{"compound": "amorphous In-Ga-O with In:Ga = 1:2", "system": "In atom (bonded to 5 O; 3.28 Å from the defect) at an O vacancy holding two H (charge +2; as one H on metal and a hydroxyl; the missing O was bonded to 2 Ga; nearest metals Ga at 1.8 Å, Ga at 2.0 Å, Ga at 2.7 Å, In at 3.3 Å and In at 3.5 Å)", "method": "HSE06 on r2SCAN geometries", "remark": "such values missed their lab check, which had only other elements; a learned potential made the glass", "quadrupole coupling C_Q of ¹¹⁵In [MHz]": 276}